{"formula": "amorphous InGaZnO4 of low density (5.53 g/cm³)", "case": "Zn atom (neighbours O at 1.87, 1.91 and 1.92 Å; H at 1.76 Å; nearest metal Zn at 2.81 Å; 1.76 Å from the defect) at interstitial H (charge 0; as H on metal; nearest metals Zn at 1.7 Å, Zn at 1.8 Å, Ga at 2.6 Å, Ga at 3.3 Å and Zn at 3.3 Å)", "xc": "LAK on r²SCAN geometries", "remark": "a learned potential made the glass; this form is never the stable one in HSE06", "integrated s spin density within the atom's PAW sphere [electrons]": -0.009, "p spin population ρp inside the atom's PAW sphere [electrons]": 0.005, "d component of the site-projected spin magnetisation (PAW sphere) [electrons]": 0.058}